MgGa2GeN4 (#121), fixed MgGa2SnN4 cell
functional: PBEsol
calculated band gap: 1.51 eV

In3NAs2 (#156), under uniaxial strain of -1.5% in the [0001] direction
functional: r2SCAN
calculated band gap: 0.00 eV

Nb3P2 (#127)
functional: optB88-vdW
calculated band gap: 0.00 eV

K2NiF4-type barium orthostannate, (001)-plane biaxial strain: +1.6%, cell clamped out of plane
functional: DD-RSH-CAM
calculated band gap: 5.49 eV

ZnBiAsSe (#160)
functional: r2SCAN
calculated band gap: 0.44 eV

CaCu2 (Imma)
functional: r2SCAN
calculated band gap: 0.00 eV

alpha-molybdenum trioxide, fixed TeO3 cell
functional: HSE06
calculated band gap: 1.66 eV
lab value: unstrained MoO3 (Pnma): optical gap 3.05 eV (direct edge, optical spectra)

β-nickel monoaluminide, sheared by +2.25% between the [001] and [110] axes
functional: MVS
calculated band gap: 0.00 eV
lab value: unstrained NiAl (CsCl structure, Pm-3m): band gap 0 eV (metallic, no gap)

CuInSe2 (P-4m2), +3% biaxial strain in the (001) plane
functional: HSE06
calculated band gap: 0.47 eV
lab value: unstrained CuInSe2 (phase not stated): band gap 1.04 eV (bulk)

CdIn4As4Se (#160)
functional: HISS
calculated band gap: 0.68 eV

Na2PdH6 (#225)
functional: r2SCAN+D3(BJ)
calculated band gap: 3.15 eV

Ti2VC3 (P4/mmm)
functional: r2SCAN
calculated band gap: 0.00 eV